In$_{2}$AlGaO$_{6}$ [R3, No. 146] by PBE (remark: doubtful: the cell and its end members may not have kept one structure) => mixing enthalpy with respect to R32 InAlO$_{3}$ and R32 InGaO$_{3}$ -1.185 meV/atom